crystal	symmetry	system	functional	O-O-Al angle [deg]
β-Ga2O3	C2/m	Al on Ga's site next to interstitial O, charge +1, at a 6-fold site of Ga and a 3-fold site of O, C1 symmetry, atom: the defect's O, with 1 O and 1 Al as neighbours	r2SCAN	122